Simulation summary

ordered ZnSiAs1.5P0.5 (C2)
functional: HSE06
remark: doubtful: it includes the strain energy of another functional's geometry
enthalpy of formation: -0.3 eV atom⁻¹

Mn4PbSe2Te3 (I-4m2)
functional: PBEsol
magnetic moment: 1.9 μB/atom

BaYSe2Cl (P4/mmm)
functional: mBEEF
volume per atom: 32 Å3/atom

Ni2SbAsO8 (Imm2)
functional: r²SCAN+rVV10
DOS within ~0.4 eV of E_F: 0.123 states/eV per atom
spin polarization near the Fermi level: 87.88 %
largest single-site spin moment (m_max): 1.046 μB

ordered AuN2Te0.5Se0.5 (P-1), P-1 atomic arrangement with 100% mixed pairs
functional: r²SCANh
computed band gap E_g: 1.7 eV

AlLa2Si2 (Immm)
functional: PBEsol
DOS within ~0.2 eV of E_F: 0.773 states/eV per atom
Hill-averaged shear modulus G_H: 48.30 GPa
modulus of elasticity (Hill average): 119.5 GPa
Poisson's ratio from the Hill-averaged bulk and shear moduli: 0.237
longitudinal wave speed c_L in a polycrystal: 5.153 km s⁻¹
isotropic aggregate V_S: 3.023 km s⁻¹

PdRb2F3Cl (Amm2), keeping the K2PdF3Cl lattice
functional: PBEsol
mean distance to the closest neighbouring atom: 2.223 Å
mean distance between the rubidium site and the 6 closest atoms: 2.746 Å

Al2CdO4 (Imma), (001) plane strained biaxially by +4.5%, remaining dimensions unchanged
functional: HSE06
m_e*: 0.29 m₀

K2Li2HfSe4 (C2/m)
functional: HSE06
enthalpy of formation: -1.5 eV atom⁻¹

ZrSi4C3Ge2 (Imm2)
functional: r²SCAN+rVV10
enthalpy of formation: 0.1 eV atom⁻¹

Ti3Ba4Se10 (I4/mmm)
functional: r²SCAN
enthalpy of formation: -1.8 eV atom⁻¹

Ga2Ir2Fe2NbZr (P-4m2)
functional: r²SCAN
magnetic moment: 0.1 μB/atom